First-principles data

We ran r2SCAN+rVV10 on MgCdZn2Te4 (I-42m) and found that its u_rms,∥c(Te, 298 K) is 0.115 Å and its u_rms,⊥c(Te, 298 K) is 0.117 Å.
We ran DFT (r2SCAN) on Y2ZrO5 (Pnma) (at 600 K) and found that its median mean free path of heat-carrying phonons is 15 nm, its median vg of heat-carrying phonons is 3.7 km s⁻¹ and its median relaxation time τ of the heat carriers is 3.6 ps.
When conduction electrons in alpha-CaH2 is calculated with HSE06+SOC, the maximum PF/τ at 300 K is 14 ×10¹⁰ W/(m K² s), the maximum PF/τ at 600 K is 39 ×10¹⁰ W/(m K² s) and the maximum PF/τ at 900 K is 66 ×10¹⁰ W/(m K² s).
We ran r2SCAN+rVV10 on BiSbTe3 (R3m) and found that its rms vibrational amplitude of bismuth along a single axis at T = 0 K is 0.039 Å, its rms vibrational amplitude of antimony along a single axis at T = 0 K is 0.045 Å and its rms vibrational amplitude of tellurium along a single axis at T = 0 K is 0.042 Å.
When Y3VO5(OH)3 (P21/m) is calculated with r2SCAN+U, the rms vibrational amplitude of yttrium along a single axis at T = 0 K is 0.035 Å, the rms vibrational amplitude of vanadium along a single axis at T = 0 K is 0.036 Å, the rms vibrational amplitude of oxygen along a single axis at T = 0 K is 0.058 Å and the rms vibrational amplitude of hydrogen along a single axis at T = 0 K is 0.143 Å.
We ran DFT (r2SCAN) on MgSiF6 (R-3) and found that its u_rms,∥c(Mg, 298 K) is 0.078 Å, its u_rms,⊥c(Mg, 298 K) is 0.080 Å, its u_rms,∥c(Si, 298 K) is 0.070 Å, its u_rms,⊥c(Si, 298 K) is 0.072 Å, its u_rms,∥c(F, 298 K) is 0.103 Å and its u_rms,⊥c(F, 298 K) is 0.101 Å.
When Ag2SiTe3 (Cc) is calculated with r2SCAN+rVV10 and r2SCAN (remark: signs depend on the cell's orientation), the e11 coefficient is 0.24 C/m², the e12 coefficient is 0.03 C/m², the e13 coefficient is -0.14 C/m², the e15 coefficient is -0.06 C/m², the e24 coefficient is 0.10 C/m² and the e26 coefficient is -0.11 C/m².
When GaSnIrS2 (Cm) is calculated with DFT (r2SCAN), the second-order elastic constant C46 is -14.7 GPa.
We ran HSE06+SOC on YB2C2 (P4/mbm) and found that its undoped thermopower S at 300 K with relaxation time inversely proportional to the DOS is -2 μV K⁻¹, its undoped thermopower S at 600 K with relaxation time inversely proportional to the DOS is -2 μV K⁻¹ and its undoped thermopower S at 900 K with relaxation time inversely proportional to the DOS is 0 μV K⁻¹.
When Gd2CuO4 (Cmce) (at 300 K) is calculated with DFT (r2SCAN), the third-order anharmonic force in classically sampled thermal configurations as a percent of the harmonic force is 16, the percent of heat-carrying phonon scattering due to four-phonon processes is 11 and the percentage of lattice thermal conductivity from wave-like tunnelling is 6.
We ran DFT (r2SCAN) on Ca2Zn2P3 (C2/m) (T = 300 K) and found that its κ_lat (a axis) is 2.4 W/(m·K), its b-direction phonon thermal conductivity kph is 4.4 W/(m·K) and its c-axis phonon thermal conductivity kph is 2.8 W/(m·K).
When AgInZrS4 (Imma) is calculated with DFT (r2SCAN), the vib. free energy (50 K) is 33 meV/atom, the vib. free energy (100 K) is 28 meV/atom, the vib. free energy (200 K) is 8 meV/atom, the vib. free energy (298 K) is -22 meV/atom, the vib. free energy (600 K) is -158 meV/atom and the vib. free energy (1000 K) is -398 meV/atom.